First-principles data

ωB97M-V//ωB97X-D3(BJ) predicts that the gas-phase dissociative electron attachment e⁻ + AsOI → AsI + O⁻ (remark: not checked against measurements) has a thermochemical reaction threshold ΔE(0 K) of 3.44 eV.
ωB97M-V//ωB97X-D3(BJ) predicts that the gas-phase dissociative ionization e⁻ + Si(nPr)(OMe) → Si(nPr) + OCH3⁺ (rearranged) + 2 e⁻ (remark: not checked against measurements) has a thermochemical reaction threshold ΔE(0 K) of 11.88 eV.
DD-RSH-CAM gives platinum substituting for silicon (Pt_Si) in 4H-carborundum in P6_3mc (site 2b, first coordination shell 4 × C, average site–C distance 1.89 Å) a spectral width of the emission at T = 300 K (h⁺ capture, initial q = -1) of 0.39 eV.
rev-vdW-DF2 predicts that C in place of one Co atom 2.1 Å below the Al/Co-terminated CoAl(110) surface (C relaxes off the site) (remark: this method missed its lab check on pure metals) has a C-for-Co replacement energy (reservoirs: gaseous CH4 minus 2 H2, ferromagnetic bulk Co) of 3.43 eV and a ΔE_seg (this site minus the equivalent site at 4.1 Å depth) of -1.74 eV.
r2SCAN with spin–orbit coupling gives Ni4YSi in Cmmm (cell chosen so that a < b) (remark: not checked against measurements) a spin-summed Fermi surface area of 27.2 Å⁻², an average Fermi velocity of 4.44 ×10⁵ m/s and a g(EF), electronic density of states per atom at the Fermi level of 0.579 states/(eV atom).
GGA-PBEsol predicts that polar orthorhombic (Pca21) ZrO2 with La on 12.5% of the cation sites, Si on 6.25% of the cation sites and compensating vacancies on 3.12% of the O sites (stress-free, one quasi-random Zr26La4Si2O62 cell) (remark: not checked against measurements; the polar phase is strongly distorted) has a Hill bulk modulus, BH of 157 GPa and a G_VRH of 66 GPa.
transition-state theory on rev-vdW-DF2//r2SCAN+rVV10 predicts that the reaction [C6H4N3]* + Hf(NMe2)4 → NMe2* + [C6H4N3]Hf(NMe2)3 (Hf(NMe2)4 = tetrakis(dimethylamido)hafnium) at a full inhibitor layer of benzotriazole (bound by benzotriazole + OH* → C6H4N3* + H2O; 2.1 per nm²) on amorphous SiO2 surface with an OH density of 4.1 nm⁻² (10 Pa gas pressure, 1.45 nm² cell) (remark: not checked against measurements; an unconfirmed saddle; one patch of a glass that a learned potential made; the slab has a lower form; with estimated vibrations) has a log10 of net reaction events per site per second at 150 °C, disregarding competing reactions of -8.5, a log10 of net reaction events per site per second at 250 °C, disregarding competing reactions of -7.8 and a log10 of net reaction events per site per second at 350 °C, disregarding competing reactions of -7.3.
HSE06 on r2SCAN geometries gives an O atom (bonded to 3 Ga; 3.34 Å from the defect) at interstitial H (charge +1; as a hydroxyl; nearest metals Ga at 2.4 Å, Ga at 2.4 Å, Ga at 2.7 Å, Ga at 2.7 Å and Ga at 2.7 Å) in a-Ga2O3 (remark: such values missed their lab check; a learned potential made the glass) a ¹⁷O quadrupolar coupling constant C_Q of 4.70 MHz.